The reaction Si-O + NH3 → Si-NH2 + H-O of one molecule with one Si-O bond in amorphous phase of SiO2 (minimum from a search over such bonds) was studied in rev-vdW-DF2 on r2SCAN+rVV10 geometries (remark: the same calculation in r2SCAN+rVV10 missed its lab check on reaction energies; a learned potential made the glass), where its reaction energy (from the free gas and the empty glass, negative if favourable) equals -0.21 eV. Within RPBE, GaN (space group #186) (wurtzite phase, under pure shear stress on the (10-10) plane in the [0001] direction) (remark: not checked against measurements; in r2SCAN an instability sets in before the peak; the crystal gives way abruptly) is found to have an engineering shear strain at the peak stress of 32.4 %. Within rev-vdW-DF2, CrB-type ScSi (space group Cmcm) is found to have a highest phonon frequency, without LO-TO splitting of 391 cm-1, a zero-point energy of 0.047 eV/atom and a vibrational entropy at 298 K per mole of formula units of 46.2 J/(mol K). A Zn atom (bonded to 4 O; 2.43 Å from the defect) at interstitial H (charge -1; as H on metal; nearest metals Zn at 1.7 Å, Zn at 1.8 Å, Zn at 2.4 Å, Zn at 2.6 Å and Zn at 2.6 Å) in amorphous In-Ga-Zn oxide (In:Ga:Zn = 1:1:4) was studied in DFT (r2SCAN) (remark: not checked against measurements; a learned potential made the glass; usually not the lowest form at this charge; without the cell's charged background, about 0.2 eV higher per unit of positive charge; with the core hole its sign may differ), where its initial-state Zn 1s binding-energy shift (relative to its element's mean in the defect-free film) equals -0.34 eV and its initial-state Zn 1s binding-energy shift (relative to the same atom without the defect) equals -0.14 eV. Within HISS, an O vacancy with added F near the interface of SiO2 on the polar faces of 4H-SiC (0.9 Å into the amorphous SiO2 from interface 1, the Si face (0001) of 4H-SiC against SiO2) (remark: one site in one model; the passivant doesn't stay bonded at the defect; the same calculation in HSE06 missed its lab check) is found to have a transition level above valence band of 4H-SiC (+1/-1) of 3.24 eV and a transition level above valence band of 4H-SiC (0/-1) of 3.30 eV. Within RPBE//rev-vdW-DF2, the bond scission of adsorbed CH3CHCHCH2 that gives CH2CHCHCH2* and H* on iridium (211) is found to have an activation barrier from the adsorbed reactant of 0.48 eV. Within r2SCAN+rVV10, the P21/c monoclinic phase of HfO2 with C dopants occupying 6.25% of cation sites (σ = 0, single SQS configuration, Hf30C2O64) is found to have a mean Born effective charge of C of 2.67 e, a mean Born effective charge of Hf of 5.09 e and a mean Born effective charge of O of -2.47 e. the reaction MoCl4* + Si* → MoCl3* + SiCl* on Si-terminated hexagonal MoSi2(10-11) was studied in harmonic transition-state theory on optB88-vdW//rev-vdW-DF2 (remark: the same calculation in rev-vdW-DF2 missed its lab check on barriers; the surface itself rearranges), where its log10 of the forward rate constant in s⁻¹ (200 °C, per site at unit coverages) equals 9.2, its log10 of the forward rate constant in s⁻¹ (300 °C, per site at unit coverages) equals 9.8, its log10 of the forward rate constant in s⁻¹ (400 °C, per site at unit coverages) equals 10.2 and its log10 of the backward rate constant in s⁻¹ (300 °C, per site at unit coverages) equals 2.0. the gas-phase reaction GaF3(NH3) → GaF3 + NH3 was studied in ωB97M-V//PBE0-D3(BJ) (remark: this method missed its lab check), where its bond dissociation enthalpy at 298 K equals 150.7 kJ/mol, its Gibbs energy of reaction at 298 K and 1 bar equals 111 kJ/mol, its Gibbs energy of reaction at 500 K and 1 bar equals 83 kJ/mol and its Gibbs energy of reaction at 700 K and 1 bar equals 56 kJ/mol. a polar Pca2_1 Hf0.5Zr0.5O2(001) slab between the O faces of two RuO2(100) electrodes shorted together (8 cation planes thick, ordered alloy, rutile RuO2 strained to fit the film, abrupt single-domain model, polarization counted from cubic fluorite) was studied in HSE06 band edges on the r2SCAN+rVV10 line-up (remark: this method missed its lab check; sensitive to spin; the film became distorted at an interface), where its electron barrier (interface that the polarization points away from) equals 4.16 eV, its electron barrier (interface that the polarization points toward) equals 2.54 eV, its hole barrier (interface that the polarization points away from) equals 1.58 eV and its hole barrier (interface that the polarization points toward) equals 3.20 eV. B2 RhAl was studied in rev-vdW-DF2, where its volume equals 13 Å³/atom. Within scalar-relativistic MP2, an isolated pair of neutral Fe and Nb atoms (lowest electronic state found, head-on collision, by centre-of-mass energy) (remark: not checked against measurements; less sure, as one determinant describes the pair poorly; far from CCSD(T), as second order isn't enough) is found to have a distance of closest approach (at 1 eV) of 1.363 Å, a distance of closest approach (at 3 eV) of 1.342 Å, a distance of closest approach (at 10 eV) of 1.283 Å and a distance of closest approach (at 30 eV) of 1.170 Å. a two-atom system of uncharged Li and Sr in free space (zero of energy at infinitely separated atoms, lowest electronic state obtained) was studied in scalar-relativistic PBE0 (remark: not checked against measurements), where its interaction energy (0.35 Å apart) equals 733.4 eV, its interaction energy (0.4 Å apart) equals 537.4 eV, its interaction energy (0.45 Å apart) equals 397.7 eV, its interaction energy (0.5 Å apart) equals 298.4 eV, its interaction energy (0.6 Å apart) equals 176.9 eV and its interaction energy (0.7 Å apart) equals 112.6 eV. gaseous Co(CO)4 (name: tetracarbonylcobalt) was studied in ωB97X-D3(BJ), where its zero-point energy equals 0.870 eV. Within r2SCAN+rVV10, Lu,Nb-codoped polar orthorhombic ZrO2 (Pca2₁) with 6.25% Lu and 6.25% Nb on the cation sites (σ = 0, single SQS configuration, Zr28Lu2Nb2O64) is found to have a volume per cation site of 33.90 Å³ and a mean polar displacement of the anions from their fluorite sites of 0.287 Å. an adatom of sulfur on the (111)-oriented copper surface (S areal density 2.0 nm⁻², minimum-energy site) was studied in rev-vdW-DF2, where its height of S above the clean surface's top atoms equals 1.67 Å, its distance from S to the nearest Cu equals 2.23 Å and its Bader charge of S equals -0.53 e. Within harmonic transition-state theory on optB88-vdW//rev-vdW-DF2, scission of surface-bound W(CH3)Br into surface-bound WBr and CH3 on W(110) (remark: the same calculation in rev-vdW-DF2 missed its lab check on barriers) is found to have a log10 of the forward rate constant in s⁻¹ (200 °C) of 3.6, a log10 of the forward rate constant in s⁻¹ (300 °C) of 5.3, a log10 of the forward rate constant in s⁻¹ (400 °C) of 6.4 and a log10 of the backward rate constant in s⁻¹ (300 °C, per site at unit coverages) of 6.9. a two-atom system of uncharged Be and Co in free space (zero of energy at infinitely separated atoms, lowest electronic state obtained) was studied in scalar-relativistic ωB97M-V (remark: not checked against measurements), where its interaction energy (0.8 Å apart) equals 43.35 eV, its interaction energy (0.9 Å apart) equals 25.84 eV, its interaction energy (1 Å apart) equals 16.07 eV, its interaction energy (1.1 Å apart) equals 9.686 eV, its interaction energy (1.2 Å apart) equals 5.799 eV and its interaction energy (1.3 Å apart) equals 3.372 eV. gaseous HCl (name: hydrogen chloride) was studied in ωB97M-V without VV10//ωB97X-D3(BJ), where its dipole moment equals 1.09 D. Within CCSD(T)//ωB97X-D3(BJ), the gas-phase dissociative ionization e⁻ + Sb(SiMe3) → Sb⁺ + SiMe3 + 2 e⁻ (remark: not checked against measurements; an atom's spin-orbit lowering may be too small) is found to have a thermochemical threshold energy at 0 K of 10.91 eV. Within ωB97M-V/SMD//B3LYP-D4, the aqueous cleavage of the Si-O bond of Si(OSiH3)(OH)F-OSiH3 (a cluster model of SiO2) by H3PO4 (3 further explicit waters, etchant at 1 mol/L, associative path) (remark: this method missed its lab check) is found to have a Gibbs energy of the reactant complex relative to the separated reactants (25 °C) of 11.4 kJ/mol, a Gibbs energy of the first intermediate relative to the separated reactants (adduct, 25 °C) of 39.4 kJ/mol, a Gibbs energy of the second transition state relative to the separated reactants (H transfer, 25 °C) of 53.8 kJ/mol, a Gibbs energy of the second intermediate relative to the separated reactants (adduct, 25 °C) of 52.6 kJ/mol, a Gibbs energy of the third transition state relative to the separated reactants (Si-O breaks, 25 °C) of 53.9 kJ/mol and a Gibbs energy of the product complex relative to the separated reactants (25 °C) of 32.0 kJ/mol. the gas-phase electron-impact dissociative ionization ReO + e⁻ → O⁺ + Re + 2e⁻ was studied in CCSD(T)//ωB97X-D3(BJ) (remark: not checked against measurements; some of this molecule's thresholds have a large triples correction; a ground state's spin is unsure; lacks the spin-orbit correction), where its thermochemical threshold energy at 0 K equals 18.38 eV. Within r2SCAN+rVV10, the etch step (*Ge)(*GeH)(*Si)SiH + HCl(g) → (*GeH)(*Si)SiHCl + *GeH (HCl breaking the Si-Ge back bond) on Si0.5Ge0.5(100)-(2×1), with one H on each dimer atom (at the Si that starts bonded to H at 1.49, Si at 2.36, Ge at 2.40 and Ge at 2.45 Å, whose 2.40 Å bond breaks, 1.22 nm² cell) (remark: one random arrangement of the alloy) is found to have a Si-Cl distance at the transition state (a bond that the reaction forms) of 2.86 Å, a Ge-H distance at the transition state (a bond that the reaction forms) of 1.77 Å, a Cl-H distance at the transition state (a bond that the reaction breaks) of 1.91 Å, a Si-Ge distance at the transition state (a bond that the reaction breaks) of 2.81 Å and a lower bound on the transition state's imaginary frequency of 432 cm-1. Bis(ethylcyclopentadienyl)ruthenium adsorbed on a full inhibitor layer of bis(dimethylamino)dimethylsilane (bound by SiMe2(NMe2)2 + 2 H* → SiC4H13N* + C2H7N; 2.0 per nm²) on amorphous WO3 with 4.1 OH/nm² (model of the native oxide on W) (1.46 nm² surface unit cell, gas-phase pressure of 10 Pa) was studied in transition-state theory on rev-vdW-DF2//r2SCAN+rVV10 (remark: not checked against measurements; one patch of a glass that a learned potential made; with estimated vibrations), where its log10 of the equilibrium fractional coverage by the intact molecule, ignoring reactions (250 °C) equals -8.4.